Computed values

We ran PBE on Ba3Cd2As4 in C2/m (uniaxial [010] strain of -3.6%, laterally clamped) and found that its strain energy per atom is 9.990 meV per atom and its σ_uniaxial (tensile > 0) is -2.858 GPa.
When LiSbS2 in R-3m is calculated with PET-OMAD-S (machine-learned potential), the bulk elastic modulus is 43 GPa.
When delta′-Ti2N in I41/amd (ε_biax = -3% in the (001) plane) is calculated with PBE, the DOS within ~0.2 eV of EF is 0.395 states/eV per atom, the strain energy per atom is 35.90 meV per atom and the average in-plane normal stress (+ tensile, − compressive) is -15.99 GPa.
When Y2RhZn in P4/mmm (ε_biax = -3% in the (001) plane) is calculated with PBEsol, the DOS within ~0.2 eV of EF is 0.689 states/eV per atom.
When ZrMoN2 in R-3m is calculated with MS2, the computed band gap is 0.00 eV.
When InAlAsSb in P3m1 ((10-10)-plane biaxial strain: +1.5%, cell clamped out of plane) is calculated with SevenNet-0 (machine-learned potential) (remark: without LO-TO splitting), the highest phonon wavenumber at q = 0 (without LO–TO splitting) is 287 cm^-1.
When Hg3Zn3TeS2Se3 in P31m is calculated with PET-OMat-S (machine-learned potential), the C44 is 17.10 GPa, the isotropic Poisson ratio (VRH) is 0.321, the longitudinal sound speed in the polycrystalline material is 3.418 km/s, the polycrystalline shear wave velocity is 1.755 km/s and the θD from the mean sound velocity is 195.7 K.
When MgSiO3 in C2/m (+1.5% biaxial strain in the (100) plane) is calculated with PBEsol, the computed band gap is 4.51 eV. Measurements on unstrained MgSiO3 (enstatite, Pbca) find a band gap of 8.8 eV (300 K, normal-incidence specular reflectance).
When PbGe2 in P-3m1 is calculated with PBE, the atomic volume is 30.0 Å^3/atom.
When ZrTi2N3 in C2/m (+2.4% biaxial strain in the (010) plane, other dimensions held) is calculated with PBEsol, the DOS within ~0.4 eV of EF is 0.412 states/eV per atom, the strain energy per atom is 22.49 meV per atom and the average in-plane normal stress (+ tensile, − compressive) is 14.10 GPa.
We ran MS2 on LaFe2Pb2 in I4/mmm and found that its magnetic moment is 1.07 Bohr magnetons per atom.
When BaPd2Sb2 in P4/mmm (+2% biaxial strain in the (001) plane, other dimensions held) is calculated with r2SCAN (remark: without LO-TO splitting), the highest phonon wavenumber at q = 0 (without LO–TO splitting) is 170 cm^-1.
When Li2PbIn in Fm-3m is calculated with PBEsol+D3(BJ) (remark: doubtful), the DOS within ~0.2 eV of EF is 0.308 states/eV per atom and the average Fermi velocity is 11.53 10⁵ m/s.
We ran PBEsol on IrRh2Al in P4/mmm and found that its C33 is 349.3 GPa, its C44 is 149.0 GPa, its directionally averaged bare plasma frequency is 5.900 eV, its ħω_p,ab is 6.365 eV, its c-axis Drude plasma frequency is 4.838 eV and its product of resistivity and electron mean free path, averaged over directions is 6.920 10⁻¹⁶ Ω m².
When Pt in Fm-3m is calculated with PBEsol, the bulk elastic modulus is 284 GPa. Experiment gives it a bulk modulus of 278.3 GPa (298 K, isothermal).
We ran AM05 on ordered Ta0.5Nb0.5N in Pmm2 (pressure: 3 GPa) and found that its atomic volume is 10.5 Å^3/atom.
When WMoSi4 in C2/m (+1.5% shear strain between [001] and [010]) is calculated with PET-OMAD-S (machine-learned potential), the strain energy per atom is 1.723 meV per atom and the τ_shear is 2.728 GPa.
We ran HSE06@PBE on ordered Ga0.5Al0.5As in P3m1 and found that its computed lowest direct band-gap energy E_dir is 1.572 eV.
When cubic Rb2Se is calculated with HSE06@PBE, the computed band gap is 2.65 eV.
We ran PBE on TiRuAl2 in Fm-3m (pressure: 4.5 GPa) and found that its DOS within ~0.2 eV of EF is 0.957 states/eV per atom, its average Fermi velocity is 2.516 10⁵ m/s and its spin polarisation of the electronic states near the Fermi level is 59.99 %.
We ran PBEsol on cubic pyrochlore Cd2Nb2O7 (remark: doubtful) and found that its directionally averaged hole effective mass (harmonic mean) is 1.727 m_0.
When NaLi2F3 in P-3m1 is calculated with HSE06@PBE, the computed band gap is 9.67 eV.
When Cd5HgS3Se3 in Cm ((001)-plane biaxial strain: +3%, cell clamped out of plane) is calculated with MACE-MPA-0 (machine-learned potential), the strain energy per atom is 14.27 meV per atom and the average in-plane normal stress (+ tensile, − compressive) is 2.527 GPa.
When D022 NbAl3 in I4/mmm is calculated with MACE-MPA-0 (machine-learned potential) (remark: without LO-TO splitting), the highest phonon wavenumber at q = 0 (without LO–TO splitting) is 363 cm^-1.